{"formula": "LaAgTe", "sg": "No. 129", "case": "uniaxially strained by -1.5% along [100]", "xc": "r2SCAN", "lowest zone-center optical phonon frequency (negative if imaginary) [cm⁻¹]": 35.01}
{"formula": "Sr3ZnIn2", "sg": "No. 123", "xc": "PET-OMat-S (machine-learned potential)", "lowest zone-center optical phonon frequency (negative if imaginary) [cm⁻¹]": 52.65}
{"formula": "ordered MgHfAs0.5P1.5", "sg": "No. 6", "case": "at 3 GPa", "xc": "r2SCAN", "lowest zone-center optical phonon frequency (negative if imaginary) [cm⁻¹]": 66.43}
{"formula": "PdGaSn", "sg": "F-43m", "xc": "r2SCAN", "lowest zone-center optical phonon frequency (negative if imaginary) [cm⁻¹]": 128.3}